Simulation summary

Q³ α-cristobalite SiO2(101) surface (4.9 SiOH nm⁻²), band of the antisymmetric deformation of CH3 bonded to C (4 modes per cell) at the reacting site after the step O-H* + Hf(MeCp)2Me(OMe) → O-Hf(MeCp)2Me* + MeOH, simulation cell of 1.6 nm² by DFT (PBEsol) (remark: such values missed their lab check in r2SCAN+rVV10; the product may have lower forms) => harmonic wavenumber (intensity-weighted mean) 1426 cm-1
the aqueous cleavage of the Si-Ge bond of SiH(OH)2-GeH3 (a cluster model of SiGe) by water (helped by NH3), 3 further explicit waters, etchant at 1 mol/L, associative path by PBE0-D3(BJ)/SMD//B3LYP-D4 (remark: this method missed its lab check; in ωB97M-V/SMD it lies below a neighboring minimum, so is no barrier from that side) => Gibbs energy of the second transition state relative to the separated reactants (Si-Ge breaks, 25 °C) 36.2 kJ/mol
Ni(PF3)4(ads) on Ni2Al3(10-11) with Al termination by r2SCAN+rVV10//rev-vdW-DF2 (remark: the same calculation in rev-vdW-DF2 missed its lab check) => adsorption energy (negative if bound) -0.57 eV, formation energy (against Ni(s), HF(g), PH3(g) and H2(g)) -8.80 eV
TiTaN2 [I41/amd, tetragonal], point defect F(i), most stable site, F next to 1 Ti and 2 Ta and 4 N, host N displaced off the lattice sites, F taken from F2 gas by r2SCAN meta-GGA (remark: not checked against measurements; the real crystal is probably full of vacancies, unlike this ideal one) => solution energy (without zero-point energy) 1.09 eV, solution energy (with zero-point energy) 1.14 eV